Computed values

the reaction CH3NC(CH3)NCH* → CH3NC(CH3)NC* + H* on Rh(111)
functional: r2SCAN+rVV10//rev-vdW-DF2
remark: the same calculation in rev-vdW-DF2 missed its lab check; no saddle, as the path falls straight to the products; the slab's lower magnetic state isn't used
barrier along the proposed path, relative to the adsorbed reactant: 0.59 eV

aqueous half-reaction [Cu(OH)(H2O)5]⁺ + e⁻ ⇌ [Cu(OH)(H2O)] + 4 H2O
functional: r2SCAN-D4/SMD//B3LYP-D4 with 12 explicit outer waters
remark: the method's mean absolute error on like measurements is 0.30 V
E° vs SHE: -0.04 V

amorphous In-Ga-Zn-O (In:Ga:Zn = 5:1:6), O atom (bonded to 3 In and 1 Zn; 2.74 Å from the defect) at interstitial H (charge -1; as H on metal; nearest metals In at 1.9 Å, Zn at 1.9 Å, Zn at 2.4 Å, In at 2.5 Å and Ga at 3.2 Å)
functional: HSE06 on r2SCAN geometries
remark: such values missed their lab check; a learned potential made the glass; usually not the lowest form at this charge
NQCC C_Q for ¹⁷O: 2.61 MHz

formation of iPr-amd* and SiI* from SiIN(C(CH₃)(NCH(CH₃)₂))(CH(CH₃)₂)* on the NiSi₂(111) surface terminated by Si atoms, iPr-amd: N,N'-diisopropylacetamidinate
functional: r2SCAN+rVV10//rev-vdW-DF2
remark: not checked against measurements
ΔE of reaction with adsorbates at infinite separation: -0.06 eV

reduced-density amorphous InGaZnO₄ (ρ = 5.24 g cm⁻³), Ga atom (bonded to 5 O at 1.87 to 2.22 Å), no defects, quench #6
functional: HSE06 on r2SCAN geometries
remark: such values missed their lab check; a learned potential made the glass
gallium-71 quadrupolar coupling C_Q: -22.0 MHz

gaseous MoCp, name: (cyclopentadienyl)molybdenum
functional: ωB97M-V//ωB97X-D3(BJ)
spin multiplicity of the ground state: 6

fourth intermediate in the aqueous cleavage of the Si-N bond of Si(NH2)F2-N(SiH3)2 (a cluster model of silicon nitride) by water, 3 further explicit waters, in pure water, associative path; at this point: adduct
functional: B3LYP-D4/C-PCM
length of the Si–N bond to the leaving group: 2.002 Å

fcc Ni, substitutional Ir dopant
functional: RPBE
remark: this method missed its lab check
hydrostatic strain-induced shift in formation energy at ΔV/V = -1.5%: 78 meV
hydrostatic strain-induced shift in formation energy at ΔV/V = +1.5%: -72 meV
E_f(ε) − E_f(0) for biaxial strain ε = -2% in the (111) plane: 168 meV
E_f(ε) − E_f(0) for biaxial strain ε = +2% in the (111) plane: -119 meV
change in defect formation energy at -1% strain under uniaxial stress along [100]: 16 meV
change in defect formation energy at +1% strain under uniaxial stress along [100]: -13 meV

N(CH₃)₂ adsorbed on Al₃Sc(111) exposing both Al and Sc atoms
functional: RPBE//rev-vdW-DF2
remark: the same calculation in rev-vdW-DF2 missed its lab check
formation energy taking CH₄(g), NH₃(g) and H₂(g) as reference states: 2.19 eV

TiN(111) with θ(O) = 1 at the next N sites and θ(H) = 1/3 on top of the O, reaction O-H* + MoCl5 → O-MoCl4* + HCl at a full inhibitor layer of trimethoxy(propyl)silane (bound by Si(nPr)(OMe)3 + H* → SiC5H13O2* + CH4O; 1.8 per nm²), less one molecule per cell,, 1.62 nm² surface unit cell, gas-phase pressure of 10 Pa
functional: transition-state theory on optB88-vdW//r2SCAN+rVV10
remark: not checked against measurements; each molecule is taken to wait as the bound ion; the adsorbed precursor is ionized, so this holds only at about one per cell; with estimated vibrations
log₁₀ of the net reaction rate per surface site (s⁻¹) at 250 °C, side reactions ignored: 2.8
log₁₀ of the net reaction rate per surface site (s⁻¹) at 400 °C, side reactions ignored: 4.1
log₁₀ of the net reaction rate per surface site (s⁻¹) at 550 °C, side reactions ignored: 4.0

gaseous CHCl=CHCl⁻, doublet, much stretched, anion of: (Z)-1,2-dichloroethylene
functional: ωB97X-D3(BJ)
Hirshfeld q_min(Cl): -0.62 e
maximum Hirshfeld partial charge among the Cl atoms: -0.19 e
lowest Hirshfeld spin population among the chlorine atoms: 0.11
maximum Hirshfeld N_α − N_β on one Cl atom: 0.29

tetragonal CaRh₂Ge₂ (I4/mmm)
functional: RPBE
remark: not checked against measurements
λ: 0.215
λ_tr (∥ a): 0.222
transport electron-phonon coupling constant λ_tr along c: 0.222
Allen-Dynes logarithmic average phonon frequency: 16.0 meV

wurtzite AlN alloyed with Ca and Zr at 8.33% and 8.33% of the cation sites, respectively, (0001) film, +3% biaxial strain, one Al₄₀Ca₄Zr₄N₄₈ SQS, single-domain
functional: DFT-LDA
remark: the same calculation in r2SCAN+rVV10 missed its lab check
piezoelectric strain coefficient d33,f of a clamped thin film, normal to the film plane: 14.22 pm/V

lutetium-doped wurtzite AlN (16.7% of cation sites), (0001)-oriented film at -3% biaxial strain, single Al₄₀Lu₈N₄₈ special quasirandom structure, lowest unconstrained polarization-switching path found for 48 formula units
functional: r2SCAN+rVV10
remark: not checked against measurements
transition-state energy for polarization switching, relative to the initial polar state: 83.6 meV per formula unit

reaction TaCp(CO)4* → TaCp(CO)3* + CO* on Si-terminated TaSi2(10-12)
functional: r2SCAN+rVV10//rev-vdW-DF2
remark: the same calculation in rev-vdW-DF2 missed its lab check; no saddle, and the path may rise further
maximum energy along the proposed reaction path, relative to the gas-phase reactant: -1.29 eV

HNMe2 adsorbed on α-quartz SiO2(0001) with 9.7 geminal silanols per nm², associative (non-dissociative) adsorption at 0.70 nm⁻²
functional: r2SCAN+rVV10
sum of the net atomic Bader charges over the adsorbate: 0.23 e
adsorption-induced vacuum level shift: -0.94 eV